First-principles data

optB88-vdW//r2SCAN+rVV10 run on a-Al2O3 (7.2 OH/nm²), reaction [C2H3O2]* + Mo(PhEt)2 → [C2H3O2]Mo(PhEt)* + PhEt (Mo(PhEt)2 = bis(ethylbenzene)molybdenum) at a full inhibitor layer of acetic acid (bound by AcOH + OH* → C2H3O2* + H2O; 5.4 per nm²), less one molecule per cell,, 1.11 nm² surface unit cell (remark: not checked against measurements; a higher saddle may lie on the way; an unconfirmed saddle; one patch of a glass that a learned potential made; the reference layer relaxed to a lower form; the slab has a lower form) finished: ETS relative to the separated reactants = 0.50 eV, reaction barrier from the adsorbed state = 1.45 eV
optB88-vdW//r2SCAN+rVV10 run on pristine W(110), reaction Hf(MeCp)2Me(OMe) → Hf(MeCp)2(OMe)* + Me* (Hf(MeCp)2Me(OMe) = methoxo(methyl)bis(methylcyclopentadienyl)hafnium) at a full inhibitor layer of butanal (bound by butanal → C4H7O* + ½ H2; 4.0 per nm²), less one molecule per cell,, 1.48 nm² surface unit cell (remark: not checked against measurements; from a constrained structure, not a true saddle; the inhibitors move aside, over an unknown barrier) finished: ETS relative to the separated reactants = 2.06 eV, reaction barrier from the adsorbed state = 3.37 eV, ETS(inhibited) − ETS(uninhibited), each at its best site = 4.47 eV